formula  space group  case  theory  result
monoclinic KInAs  #12  -  HSE06  calculated smallest direct gap 1.233 eV; hole mass (harmonic mean over directions) 0.735 m_e
rhombohedral Zr<sub>2</sub>Mo<sub>2</sub>C<sub>3</sub>  #166  -  PBEsol  volume 12.7 Å³/atom
C16H28CuN2O2  C2/c  -2.25% biaxial strain in the (100) plane  rVV10  largest spin moment on one atom 0.540 μB; energy relative to the unstrained cell 0.271 meV/atom; mean in-plane stress, positive in tension -0.359 GPa
trigonal Sr<sub>3</sub>Sc<sub>2</sub>ZrO<sub>9</sub>  #164  -  PBEsol  formation energy -3.02 eV/atom
Ba2Mg6SnSi2  Cm  -  SevenNet-l3i5 (machine-learned potential)  volume 27.8 Å³/atom
trigonal GeSi<sub>3</sub>C<sub>3</sub>Sn  #156  -2% uniaxial strain along [0001]  GFN1-xTB (tight binding)  volume 13.9 Å³/atom
U3O8  P-62m  started as Amm2  r²SCAN  largest spin moment on one atom 0.593 μB
orthorhombic Ti<sub>4</sub>MoSi<sub>3</sub>  #65  at 8 GPa  PET-OMAD-S (machine-learned potential)  volume 13.8 Å³/atom